Calculated properties

amorphous SiO2 with 4.1 OH/nm², band of the C-H stretch of CH3 bonded to N (one mode per cell) at the reacting site after the step O-H* + SiMe3(NMe2) → O-SiMe2(NMe2)* + CH4, 1.5 nm² per periodic cell / GGA-PBEsol (remark: not checked against measurements; one small patch, and a learned potential made the glass; the product may have lower forms; rough, from few k-points) / IR intensity per cell summed over both in-plane directions: 3.2 km/mol
Si(110) covered with hydrogen except at the reacting site, band of the Si-H stretch of SiH2 bonded to C and Si (2 modes per cell) at the reacting site after the step SiH3CH3(g) → SiH2CH3* + H* (at two bonded surface atoms (bare Si and bare Si)), 1.3 nm² per periodic cell / rev-vdW-DF2 (remark: not checked against measurements; the product may have lower forms) / absolute IR intensity A per cell (E-field perpendicular to the surface): 3.5 km/mol
β-Si3N4(0001) with 6.0 NH2 and 6.0 NH per nm², band of the wag of NH2 bonded to Mo and Si (mixed with the twist of NH2 bonded to Mo and Si; one mode per cell) at the reacting site after the step Mo(CO)6 → Mo(CO)5* + CO, 1.5 nm² cell / rev-vdW-DF2 (remark: not checked against measurements; the product may have lower forms) / absolute IR intensity A per cell (E-field perpendicular to the surface): 41 km/mol